First-principles data

According to DFT-LDA, monoclinic TiCu3Au [Cm] has a density of 11.24 g/cm³, an energy above competing phases of 22 meV/atom and a states at Fermi level of 0.42 per eV per atom.

According to r2SCAN, harmonic, epsilon-TaN [P-62m] has a lowest optical phonon at Γ (negative if imaginary) by r2SCAN of 149 cm⁻¹, a highest phonon at Γ without the LO shift by r2SCAN of 696 cm⁻¹, a lowest phonon among the waves that double the cell (negative if imaginary) by r2SCAN of 106 cm⁻¹, a most imaginary phonon (negative, or 0 if there is none) by r2SCAN of 0 cm⁻¹, a top of the phonon spectrum by r2SCAN of 712 cm⁻¹ and a mean phonon frequency by r2SCAN of 400 cm⁻¹.

According to r2SCAN+U, CuGaO2 [I-4m2] has a net moment of 0.00 μB/atom.

According to r2SCAN meta-GGA, cubic LiCa2In [Fm-3m] has an energy of formation of -0.39 eV/atom.